formula; symmetry; theory; volume [A^3/atom]
cubic Ti2MoAu; Fm-3m; r2SCAN; 16.0